First-principles data

We ran HSE06 (relaxed in HSE06) on fluorine substituting for oxygen in amorphous indium zinc oxide with In:Zn = 2:1 (remark: a learned potential made the glass; not checked against measurements; a lower hop is often missed; one hop doesn't show how mobile it is; the sites that gave a value needn't be typical) and found that its σ(E$_{m}$,min) over sites, F single hop, q = +1 is 0.31 eV.
We ran DD-PBE0 on interstitial H in amorphous In-Si oxide (In:Si = 5:1) (remark: a learned potential made the glass; not checked against measurements; only 6 of 18 sites gave a value; in r2SCAN it would probably ionise first at some sites; a larger cell would probably lower r2SCAN's barrier at some sites) and found that its standard deviation across sites of the minimum activation energy for a single hop of H from a metal to a hydroxyl, in the -1 charge state is 0.43 eV.
We ran HSE06 (relaxed in HSE06) on hydrogen interstitial (H_i) in amorphous In-Sc oxide with In:Sc = 5:1 (remark: a learned potential made the glass; not checked against measurements; in r2SCAN it would probably ionise first at some sites) and found that its σ of the lowest single-hop E$_{m}$ over sites (H transfer from metal to metal, charge -1) is 0.34 eV.
When oxygen vacancy in amorphous indium–gallium oxide (In:Ga atomic ratio 1:5) is calculated with DD-PBE0 (remark: a learned potential made the glass; not checked against measurements; only 16 of 32 sites gave a value; in r2SCAN it would probably ionise first at most sites; a larger cell would probably lower r2SCAN's barrier at most sites), the SD over sites of the lowest one-hop vacancy diffusion barrier, charge state 0 is 0.66 eV.